| formula | symmetry | case | theory | remark | result |
|---|---|---|---|---|---|
| zincblende gallium monophosphide | - | Hg$_{Ga}$, q = 0, S = 1/2, approximate Cs symmetry | r2SCAN on HSE06 geometries | probably depends on the cell's size; sensitive to the k-mesh | total gallium spin population 0.08 electrons; total mercury spin population 0.04 electrons; total phosphorus spin population 0.88 electrons |
| wurtzite gallium mononitride | P6$_3$mc, #186 | Pt$_{i}$, q = +3, S = 1/2, approximately C1 symmetry | DD-PBE0 on HSE06 geometries | this charge is never the stable one | total gallium spin population 0.04 electrons; total nitrogen spin population 0.50 electrons; total platinum spin population 0.46 electrons |
| beta-gallium sesquioxide | C2/m, #12 | Sn$_{Ga}$–O$_{i}$ center, 0 charge state, spin-1/2, at the Ga site with 6 O neighbors at an average distance of 2.00 Å, near-C1 symmetry | PBEsol on HSE06 geometries | this charge is never the stable one | total gallium spin population -0.01 electrons; total oxygen spin population 1.02 electrons; total tin spin population -0.01 electrons |